{"compound": "Zn4MgS4Se", "space_group": "R3m", "system": "+3% biaxial strain in the (0001) plane, other dimensions held", "method": "PBEsol", "computed lowest direct band-gap energy E_dir [eV]": 1.447}